Simulation summary

According to AM05, Na2CsP [Pmmn] has a hole mass (harmonic mean over directions) of 1.180 m_e, a shear modulus (Hill average) of 8.01 GPa, a Young's modulus (Hill average) of 20.42 GPa, a Poisson's ratio (Hill average) of 0.275 and a longitudinal speed of sound in a polycrystal of 3.071 km/s.
According to SevenNet-l3i5 (machine-learned potential), Ag2KPO3S [Cm] has a volume of 17.1 Å³/atom.
According to PBEsol, SnSc2 [I4/mmm] has a density of 5.185 g/cm³, a mean distance to the nearest neighbour of 3.057 Å, a lattice constant a of 3.536 Å, a lattice constant c of 10.69 Å and a mean distance from the Sc site to its 14 nearest neighbours of 3.276 Å.
At the PBEsol level, Cu2LiPSe4 [I-42m] shows an elastic constant C33 of 71.35 GPa, an elastic constant C44 of 28.81 GPa, a Poisson's ratio (Hill average) of 0.336, a longitudinal speed of sound in a polycrystal of 4.167 km/s, a transverse speed of sound in a polycrystal of 2.073 km/s and an elastic Debye temperature of 252.0 K.
According to rVV10, Re2Ta2S7Se [P3m1] has a lowest optical phonon at the zone centre (negative if imaginary) of 14.78 cm⁻¹.
At the optB88-vdW level, PbSnLi2Br6 [Pm] shows an electron effective mass of 0.65 m_e.
According to TPSS, Ni2ZrAs2 [I4/mmm] has a density of states within about 0.2 eV of the Fermi level of 0.524 states/eV per atom.
At the r²SCAN level, Cs2TeI4Cl2 [I4/mmm] shows a hole mass (harmonic mean over directions) of 1.026 m_e.